Computed values

Ir3Ge7 in Im-3m, relaxed using the r2SCAN functional by LAK + Boltzmann transport with a constant mean free path (remark: the same calculation in r2SCAN missed its lab check; its Fermi surface is small, so slight doping could change this greatly) → weak-field ordinary Hall coefficient at 295 K 299 ×10⁻¹⁰ m³/C
molybdenum (Mo) in Im-3m, migration of the Ar interstitial, highest-energy TS for 3D migration, Ar neighbors: 5 Mo by DFT-r2SCAN → lower vibrational energy ħω of Ar perpendicular to the migration path (host atoms fixed) 50 meV, ħω of Ar (stiffer of two modes perpendicular to the path, fixed host) 55 meV
α-cristobalite SiO2(101) with 4.9 single silanols per nm², Al atom (bonded to 2 C and Cl, and to O of the surface) of intact adsorbed AlMe2Cl, coverage 0.61 per nm² by r2SCAN+rVV10 → shortest Al–C bond 1.94 angstrom, max. Al-C bond distance 1.96 angstrom, internuclear distance of the aluminum-chlorine bond 2.22 angstrom, length of the Al-O bond to the substrate 1.93 angstrom, height above the topmost non-hydrogen atom of the adsorbate-free surface 1.8 angstrom
monoclinic (P21/c) ZrO2 with Mo on 6.25% of the cation sites and compensating vacancies on 3.12% of the cation sites, stress-free, one quasi-random Zr29Mo2O64 cell by DFT-HSE06 (remark: not checked against measurements) → calculated band gap Eg (counting any defect levels) 3.43 eV
reaction Ru(EtCp)2* + O* → Ru(cyclo[C(CHCH3)CHCHCHCH])(EtCp)* + OH* on Ru(0001) by RPBE//rev-vdW-DF2 (remark: no saddle, and the path may rise further) → barrier along the proposed path, relative to the separately adsorbed reactants 1.61 eV
O at an interstitial site in amorphous In-Ga-Zn oxide (In:Ga:Zn = 3:2:1 at. ratio), site whose relaxed q = 0 state is a peroxy group, bonds in Å: first O to Ga 1.86 and In 2.18, second O to Ga 2.16 and In 2.17 by DD-PBE0 (remark: a learned potential made the glass; not checked against measurements, and a related check on crystals missed; one site in one model) → Ec − ε(0/2-) 0.94 eV, ε(0/2-) − Ev 2.30 eV
monoclinic hafnium(IV) oxide in P21/c, B_Hf center, C1 geometry, q = -1 by PBEsol at r2SCAN's lattice → average B–O bond length over 3 bonds to the defect B 1.387 angstrom
oxidative attack of HO2⁻ on the Si–Si bond of the SiH2F–SiH3 cluster model of Si in water, 1 M etchant, +3 explicit H2O, multi-step oxidation by LC-ωPBE-D3(BJ)/SMD//B3LYP-D4 (remark: this method missed its lab check) → ΔG of the reactant complex vs. separated reactants (25 °C) 21.9 kJ mol⁻¹, G(first intermediate, adduct) − G(separated reactants) at 25 °C 11.4 kJ mol⁻¹, Gibbs energy of the second transition state relative to the separated reactants (Si-O forms and Si-O breaks, 25 °C) 22.0 kJ/mol, G(INT2, adduct) − G(separated reactants) at 25 °C -31.3 kJ mol⁻¹, Gibbs energy of the third transition state relative to the separated reactants (Si-O forms, Si-Si breaks and O-O breaks, 25 °C) 20.9 kJ/mol, product-complex free energy at 25 °C, referenced to the free reactants -550.7 kJ mol⁻¹